With HSE06, we obtain for N on Si's site next to Pt on Si's site in diamond cubic Si in Fd-3m (charge 0, spin 1/2, about C1 symmetry, nucleus: Pt with 3 Si at 2.33 to 2.37 Å and 1 N at 2.48 Å, part of the defect and with the most spin) (remark: transition-metal guests' couplings missed their lab check; this charge is never the stable one; much of the isotropic part may be the PAW potential's error; the orbital term is left out, and may be large) a ¹⁹⁵Pt hyperfine A-tensor eigenvalue closest to zero of 260 MHz, a ¹⁹⁵Pt principal hyperfine coupling constant (second largest in magnitude) of -548 MHz, a ¹⁹⁵Pt hyperfine A-tensor eigenvalue of greatest magnitude of -612 MHz and a core-polarization part of the isotropic ¹⁹⁵Pt hyperfine coupling of -159 MHz.

Calculations on the loss of one H atom from adsorbed CHNH to the Ir(111) surface, leaving HCN* and H* with harmonic transition-state theory on rev-vdW-DF2 (remark: this method missed its lab check on barriers) yield a log10 of the rate constant of the forward reaction in s⁻¹ at 200 °C of 0.8, a log10 of the rate constant of the forward reaction in s⁻¹ at 300 °C of 2.9, a log10 of the rate constant of the forward reaction in s⁻¹ at 400 °C of 4.5 and a log10 k_b (s⁻¹ per site, unit coverages) at 300 °C of 5.6.

Calculations on thermal-mode ALD of NiSi, step 1 Ni(PF3)4, step 2 SiH3N(CH3)2, on the NiSi(111) growth surface with both Ni and Si in the terminating layer (doses: 10 Pa for 2 s then 100 Pa for 10 s, with 5 s purges) with a mean-field microkinetic model on RPBE//rev-vdW-DF2 (worse than guessing on published processes) (remark: this model missed its lab check; saturation is unsure, as dense layers rebuild the surface; no growth of NiSi, with solid C favoured; that may be false, as this functional puts deposition too far uphill; not yet steady) yield a net Ni loading per cycle at T = 200 °C of 0.00 atoms/nm² and a net Si loading per cycle at T = 200 °C of 0.00 atoms/nm².

Calculations on gaseous CoCp2 with r2SCAN-D4//PBE0-D3(BJ) (remark: a ground state's spin is unsure) yield an energy of the quartet relative to the doublet of 54.7 kJ/mol.

Calculations on the reaction Ru(cyclo[CH2CHCHCHCHCH])(cymene)* → Ru(cymene)* + cyclo[CH2CHCHCHCHCH]* on Ru(0001) (cymene: p-cymene) with rev-vdW-DF2 (remark: this method missed its lab check; the barrier may be far too high, as the path may not begin at the reactant's lowest pose; no saddle, as the path falls straight to the products) yield a maximum energy along the proposed reaction path, relative to the adsorbed reactant of 1.03 eV.

With r²SCAN, we obtain for substitutional Cl on the O site in amorphous In-Zn-O (In:Zn = 5:1) (at an O site originally bonded to In at 2.04 Å, In at 2.07 Å, In at 2.11 Å, Fermi level at the conduction band minimum, against ½Cl2 and ½O2) (remark: a learned potential made the glass; not checked against measurements; one site in one model) an E^f (q = +1) of 0.70 eV.

Calculations on atomic N adsorbed on hydroxylated anatase TiO2(001), with 4.7 terminal OH per nm² (coverage 0.78 per nm²) with rev-vdW-DF2//r2SCAN+rVV10 (remark: not checked against measurements; the real surface's reconstruction is left out; at best metastable, as a reacted form is lower in r2SCAN+rVV10; a bond of the surface opens) yield an adsorption energy, defined as E(adsorbate/surface) − E(surface) − E(free adsorbate) of -1.80 eV and an energy of adsorption from half an isolated N2 molecule of 3.36 eV.

With r²SCAN, we obtain for in-plane H diffusion at the Rh(111)/TiN(111) coincidence interface (N-terminated TiN) (matched at 16:13 surface cells, rotated by 13.9°, TiN strained by -0.4% and -0.4%) (remark: this method missed its lab check; an idealized interface) a segregation energy referenced to the solute's lowest-energy site in bulk Rh (negative values favor segregation) of -0.03 eV.

Calculations on F on O's site next to interstitial H in HfO2 in Pca21 (charge 0, at a 3-fold site of O, C1 symmetry, local vibrational mode: the highest of 3) with RPBE at r2SCAN's lattice yield a harmonic frequency of 1601 cm^-1.

Calculations on a Zn atom (neighbours O at 1.81, 1.90 and 1.90 Å; nearest metal Zn at 2.92 Å; 2.35 Å from the defect) at an O vacancy (charge +2; the missing O was bonded to 1 Ga and 3 Zn; nearest metals Zn at 2.0 Å, Zn at 2.3 Å, Zn at 2.5 Å, Ga at 3.2 Å and Ga at 3.2 Å) in amorphous Ga-Zn-O with Ga:Zn = 1:1 with r²SCAN (remark: not checked against measurements; a learned potential made the glass; includes a lasting rearrangement of the glass; without the cell's charged background, about 0.2 eV higher per unit of positive charge; with the core hole its sign may differ) yield an initial-state Zn 1s binding energy relative to the average for zinc in the defect-free film of 1.03 eV and a Zn 1s binding energy shift without final-state effects, relative to the same atom in the absence of the defect of 1.36 eV.

With HSE06, we obtain for P on Si's site in beta-Si3N4 in P63/m (charge -2, spin 1/2, about C1 symmetry, nucleus: P with 2 N at 1.73 to 1.76 Å, part of the defect and with the most spin) (remark: this charge is never the stable one) a Voronoi spin population of the atom of 0.573 electrons, a spin-up minus spin-down s occupation in the atom's PAW sphere of 0.022 electrons, an atomic p spin population ρ_p (PAW sphere) of 0.352 electrons and a d-projected spin magnetization within the atom's PAW sphere of 0.012 electrons.

Calculations on the gas-phase reaction AlCl2(NEt2) → AlHCl2 + EtN=CHMe with transition-state theory on ωB97M(2)//PBE0-D3(BJ) (remark: not checked against measurements; the saddle lies below the separated products) yield a log10 k_uni (s⁻¹) in the high-pressure limit at 200 °C of -3.2, a log10 k_uni (s⁻¹) in the high-pressure limit at 300 °C of -0.3 and a log10 k_uni (s⁻¹) in the high-pressure limit at 400 °C of 1.8.